First-principles data

Q: What does optB88-vdW//rev-vdW-DF2 give for an adlayer of C2H4 on Rh(111) (1.01 nm² cell) (remark: a forced packing, past saturation)?
A: The mean adsorption energy per adsorbate (negative if bound) (7.0 per nm²) is -0.73 eV and the mean adsorption energy per adsorbate (negative if bound) (7.9 per nm²) is -0.19 eV.

Q: What does ωB97M-V//ωB97X-D3(BJ) give for gaseous TiCl2(NEt2) (name: dichloro(diethylamido)titanium)?
A: The Ti 3d share of the extra electron's orbital in the relaxed anion is 91 %, the share of the extra electron's orbital in the relaxed anion that lies outside the free atoms' occupied shells is 4 % and the root-mean-square radius of the extra electron's orbital in the relaxed anion is 1.2 Å.

Task: estimate the DFT (PBEsol) result for Ge (Fd-3m) (under a constant hydrostatic pressure of 4 GPa, in tension along [100], other stresses relaxed, stress and strain counted from the hydrostatic state) (remark: not checked against measurements).
Answer: ideal tensile strength (first peak of the true stress) 17.1 GPa and engineering tensile strain at the peak stress 22.5 %

Q: What does rev-vdW-DF2//r²SCAN+rVV10 give for the reaction N-Hf(NH2)2(NEtMe)* + NH3 → N-Hf(NH2)3* + HNEtMe (co-reactant's ligand exchange; following N-H* + Hf(NEtMe)4 → N-Hf(NEtMe)3* + HNEtMe and then N-Hf(NEtMe)3* + NH3 → N-Hf(NH2)(NEtMe)2* + HNEtMe and then N-Hf(NH2)(NEtMe)2* + NH3 → N-Hf(NH2)2(NEtMe)* + HNEtMe; the grafted Hf is bonded to one NH and one NH2 of the surface) on β-Si3N4(0001) with 6.0 NH2 and 6.0 NH per nm² (1.50 nm² cell) (remark: r2SCAN+rVV10 missed its lab check on barriers)?
A: The activation barrier (from the adsorbed state) is 0.80 eV, the transition-state energy (relative to the separated reactants) is 0.27 eV, the reverse barrier (from the adsorbed products) is 0.35 eV and the overall barrier (largest rise from any state to a later one, desorption included) is 0.80 eV.

Task: estimate the r2SCAN meta-GGA result for interstitial oxygen at the coincidence interface joining Si-terminated CoSi₂(111) and N-terminated WC-type TaN(0001) (1 solute per 0.86 nm², 7:12 surface unit cell match, twist angle 10.9°, TaN strain -2.2% and -2.2%) (remark: this method missed its lab check; an idealized interface, with no sites tried inside the TaN; a lower structure may exist; the clean interface may be only metastable; the fracture surfaces are metastable; a lower, rearranged form isn't counted; the conductor would break within itself first).
Answer: Rice-Wang change in the work of separation per solute atom (negative if embrittling) (solute on the CoSi2 fracture surface) -0.21 eV and change in the work of separation per area (solute on the CoSi2 fracture surface) -0.04 J/m²

Task: estimate the r2SCAN meta-GGA result for an O atom (bonded to 1 Ga and 2 Zn; 3.85 Å from the defect) at an O vacancy (charge +2; the missing O was bonded to 1 In and 3 Zn; nearest metals Zn at 2.2 Å, In at 2.4 Å, Zn at 2.8 Å, Ga at 3.0 Å and Zn at 3.0 Å) in amorphous multicomponent oxide with In, Ga and Zn cations in a mole ratio of 1:3:6 (remark: such values missed their lab check; a learned potential made the glass).
Answer: quadrupole coupling C_Q of ¹⁷O 5.29 MHz and field-gradient asymmetry η 0.29

Q: What does r2SCAN meta-GGA give for a complex of Mg on the Ga site and B on the Ga site (Mg_{Ga}–B_{Ga}) in wurtzite gallium(III) nitride (P6₃mc, #186) (charge -1, C1 symmetry, local vibrational mode: the 7th highest of 8, in a phonon gap)?
A: The share of the mode's kinetic energy (on the defect's B) is 0.24, the share of the mode's kinetic energy (on an N 1.69 Å from the defect's B) is 0.17, the share of the mode's kinetic energy (on an N 1.67 Å from the defect's B) is 0.13, the share of the mode's kinetic energy (on an N 1.71 Å from the defect's B) is 0.13, the share of the mode's kinetic energy (on an N 1.59 Å from the defect's B) is 0.11 and the angle of the motion from the c axis (for the defect's B) is 51 degrees.

Q: What does B2GP-PLYP-D3(BJ)//ωB97X-D3(BJ) give for the gas-phase dissociative ionization e⁻ + SnH3Et → SnH2Et⁺ + H + 2 e⁻ (remark: not checked against measurements)?
A: The thermochemical threshold energy at 0 K is 10.09 eV.